{"formula": "Ag2InGaO4", "sg": "P-3m1", "xc": "r²SCAN+rVV10", "remark": "no self-trapped carrier was found", "stabilisation energy of the self-trapped hole relative to the delocalised hole [eV]": 0.00}
{"formula": "AsPSnZn", "sg": "Cc", "xc": "DFT (r2SCAN)", "remark": "no self-trapped carrier was found", "stabilisation energy of the self-trapped hole relative to the delocalised hole [eV]": 0.00}
{"formula": "Bi4Sb2S9", "sg": "C2/c", "xc": "r²SCAN+rVV10", "remark": "no self-trapped carrier was found", "stabilisation energy of the self-trapped hole relative to the delocalised hole [eV]": 0.00}
{"formula": "Ba2BiO6Sb", "sg": "R-3", "xc": "r²SCAN+rVV10", "remark": "no self-trapped carrier was found", "stabilisation energy of the self-trapped hole relative to the delocalised hole [eV]": 0.00}
{"formula": "Ag2MgS4Si", "sg": "I-42m", "xc": "DFT (r2SCAN)", "remark": "no self-trapped carrier was found", "stabilisation energy of the self-trapped hole relative to the delocalised hole [eV]": 0.00}
{"formula": "As4CaCdSi2", "sg": "I-4", "xc": "DFT (r2SCAN)", "remark": "no self-trapped carrier was found", "stabilisation energy of the self-trapped hole relative to the delocalised hole [eV]": 0.00}
{"formula": "GeHg2P4Si", "sg": "I-4", "xc": "DFT (r2SCAN)", "remark": "no self-trapped carrier was found", "stabilisation energy of the self-trapped hole relative to the delocalised hole [eV]": 0.00}
{"formula": "O6PbTi2", "sg": "Pbcn", "xc": "DFT (r2SCAN)", "stabilisation energy of the self-trapped hole relative to the delocalised hole [eV]": 0.35, "STH level depth [eV]": 1.21, "depth of the self-trapped hole level on O [eV]": 1.21}
{"formula": "AlS", "sg": "Pnnm", "xc": "DFT (r2SCAN)", "remark": "no self-trapped carrier was found", "stabilisation energy of the self-trapped hole relative to the delocalised hole [eV]": 0.00}
{"formula": "CdMg2Se3", "sg": "Cc", "xc": "r²SCAN+rVV10", "remark": "no self-trapped carrier was found", "stabilisation energy of the self-trapped hole relative to the delocalised hole [eV]": 0.00}
{"formula": "CdGe2MgP4", "sg": "I-4", "xc": "DFT (r2SCAN)", "remark": "no self-trapped carrier was found", "stabilisation energy of the self-trapped hole relative to the delocalised hole [eV]": 0.00}
{"formula": "AgPPtS2", "sg": "Cmc21", "xc": "r²SCAN+rVV10", "remark": "no self-trapped carrier was found", "stabilisation energy of the self-trapped hole relative to the delocalised hole [eV]": 0.00}
{"formula": "delafossite CuInO2", "sg": "R-3m", "xc": "DFT (r2SCAN)", "remark": "no self-trapped carrier was found", "stabilisation energy of the self-trapped hole relative to the delocalised hole [eV]": 0.00}
{"formula": "Al2Ga4O9", "sg": "C2/m", "xc": "DFT (r2SCAN)", "stabilisation energy of the self-trapped hole relative to the delocalised hole [eV]": 0.685, "STH level depth [eV]": 1.97}
{"formula": "Li2Ga3SbO8", "sg": "P4332", "xc": "DFT (r2SCAN)", "stabilisation energy of the self-trapped hole relative to the delocalised hole [eV]": 0.78, "STH level depth [eV]": 2.07, "depth of the self-trapped hole level on O [eV]": 2.07}
{"formula": "MgHgTe2", "sg": "R3m", "xc": "r²SCAN+rVV10", "remark": "no self-trapped carrier was found", "stabilisation energy of the self-trapped hole relative to the delocalised hole [eV]": 0.00}
{"formula": "CdMg2S4Zn", "sg": "I-42m", "xc": "r²SCAN+rVV10", "remark": "no self-trapped carrier was found", "stabilisation energy of the self-trapped hole relative to the delocalised hole [eV]": 0.00}
{"formula": "KSmTe2", "sg": "R-3m", "xc": "DFT (r2SCAN)", "remark": "no self-trapped carrier was found", "stabilisation energy of the self-trapped hole relative to the delocalised hole [eV]": 0.00}
{"formula": "HfSi2O6", "sg": "Ibam", "xc": "DFT (r2SCAN)", "stabilisation energy of the self-trapped hole relative to the delocalised hole [eV]": 0.506, "STH level depth [eV]": 1.55}
{"formula": "Ge2O6Zr", "sg": "P42/mnm", "xc": "DFT (r2SCAN)", "stabilisation energy of the self-trapped hole relative to the delocalised hole [eV]": 0.347, "STH level depth [eV]": 1.62}
{"formula": "Cu2MgSiTeSe3", "sg": "Cm", "xc": "DFT (r2SCAN)", "remark": "no self-trapped carrier was found", "stabilisation energy of the self-trapped hole relative to the delocalised hole [eV]": 0.00}
{"formula": "enargite-type Cu3PS4", "xc": "DFT (r2SCAN)", "remark": "no self-trapped carrier was found", "stabilisation energy of the self-trapped hole relative to the delocalised hole [eV]": 0.00}
{"formula": "K2Te3", "sg": "Pnma", "xc": "r²SCAN+rVV10", "remark": "no self-trapped carrier was found", "stabilisation energy of the self-trapped hole relative to the delocalised hole [eV]": 0.00}
{"formula": "C3S2", "sg": "Cmce", "xc": "r²SCAN+rVV10", "remark": "no self-trapped carrier was found", "stabilisation energy of the self-trapped hole relative to the delocalised hole [eV]": 0.00}
{"formula": "CuBe2GaS4", "sg": "I-42m", "xc": "DFT (r2SCAN)", "remark": "no self-trapped carrier was found", "stabilisation energy of the self-trapped hole relative to the delocalised hole [eV]": 0.00}
{"formula": "AsGePZn", "sg": "Cc", "xc": "DFT (r2SCAN)", "remark": "no self-trapped carrier was found", "stabilisation energy of the self-trapped hole relative to the delocalised hole [eV]": 0.00}
{"formula": "stannite CuGaSe4Zn2", "xc": "DFT (r2SCAN)", "remark": "no self-trapped carrier was found", "stabilisation energy of the self-trapped hole relative to the delocalised hole [eV]": 0.00}
{"formula": "Ca2H3Br", "sg": "P-3m1", "xc": "DFT (r2SCAN)", "remark": "no self-trapped carrier was found", "stabilisation energy of the self-trapped hole relative to the delocalised hole [eV]": 0.00}
{"formula": "ordered KBr0.8Cl0.2", "sg": "R-3m", "xc": "r²SCAN+rVV10", "stabilisation energy of the self-trapped hole relative to the delocalised hole [eV]": 0.68, "STH level depth [eV]": 2.43, "self-trapped hole (STH) migration energy [eV]": 0.262}
{"formula": "chalcopyrite ZnSiP2", "sg": "I-42d", "xc": "DFT (r2SCAN)", "remark": "no self-trapped carrier was found", "stabilisation energy of the self-trapped hole relative to the delocalised hole [eV]": 0.00}
{"formula": "Ca4MgO5", "sg": "I4", "xc": "r²SCAN+rVV10", "stabilisation energy of the self-trapped hole relative to the delocalised hole [eV]": 0.418, "STH level depth [eV]": 1.46}
{"formula": "Ga4GeSb2Se", "sg": "I-4", "xc": "DFT (r2SCAN)", "remark": "no self-trapped carrier was found", "stabilisation energy of the self-trapped hole relative to the delocalised hole [eV]": 0.00}